formula; case; theory; remark; result
P on Ta's site in amorphous TaC; mean over sites; PBEsol on r2SCAN geometries; "not checked against measurements; a learned potential made the glass; some hops don't start from their lowest state; sites were chosen for an easy hop of the host's atom"; barrier to hop into a neighbouring Ta vacancy 0.59 eV
O vacancy close to the interface between SiO2 and 4H-SiC(1-100); 1.3 Å into the amorphous SiO2 from interface 1, at a site bonded to 2 Si; HISS; "one site in one model; one charge is only metastable; not converged with the cell's size; the same calculation in HSE06 missed its lab check"; transition level above valence band of 4H-SiC (+1/0) -0.86 eV
a-InGaZnO4 obtained at a quenching rate of 3 K ps⁻¹; O atom (of those within 4 Å) whose 1s level changes most at an O vacancy holding one H (charge +1); LAK on r2SCAN geometries; "such values missed their lab check; a learned potential made the glass; some sites include a lasting rearrangement of the glass"; size of the quadrupole coupling C_Q of ¹⁷O (mean over the 3 sites where it's bonded to 1 In, 1 Ga and 1 Zn) 3.83 MHz
Re adatom on a free-standing 1T-HfSe2 monolayer containing a single top-layer Se vacancy; -; rev-vdW-DF2 on r2SCAN+rVV10 geometries; not checked against measurements; "barrier to pass through the sheet from where it lands (from above) 0.98 eV; barrier to pass through the sheet from where it lands (from below) 1.23 eV"
amorphous GeSe; reaction Ge-Ge + CH3OH → Ge-OCH3 + H-Ge of one molecule with one Ge-Ge bond, at one 2.47 Å bond picked as typical, with the attacked Ge bonded to 2 Se and 2 Ge, and the leaving Ge to 2 Se and 2 Ge at angles of 91°, 102° and 151° to the bond; r2SCAN+rVV10; "barely checked against measurements; a learned potential made the glass; probably about 0.2 eV too low, to judge by coupled cluster on molecules"; "transition-state energy (relative to the free gas and the empty glass) 2.01 eV; activation barrier (from the molecule's lowest state beside the bond) 2.73 eV"
Mg transport along the (10-12)/[1-210] symmetric tilt grain boundary in hexagonal close-packed Ru; -; r2SCAN; this method missed its lab check; "energy of the substitutional Mg above the most stable state of Mg there 0.00 eV; energy of the pair of substitutional Mg and a vacancy on Ru sites above the most stable state of Mg there 1.13 eV; energy of the Mg interstitial or interstitialcy above the most stable state of Mg there 3.67 eV"
amorphous indium gallium oxide with an atomic In:Ga ratio of 1:5; "Ga atom (bonded to 4 O; 3.61 Å from the defect) at an O vacancy (charge 0; the missing O was bonded to 1 In and 2 Ga; nearest metals Ga at 1.3 Å, Ga at 1.8 Å, In at 2.4 Å, Ga at 3.3 Å and Ga at 3.6 Å)"; LAK on r2SCAN geometries; "such values missed their lab check; a learned potential made the glass"; quadrupole coupling C_Q of ⁷¹Ga 22.5 MHz
entrance complex for the Ta(CH2)(CH3)2Cl2 + HCl abstraction channel of the gas-phase Cl + Ta(CH3)3Cl2 reaction; doublet; r2SCAN-D4//ωB97X-D3(BJ); not checked against measurements; enthalpy at 298 K relative to the separated reactants -47.0 kJ/mol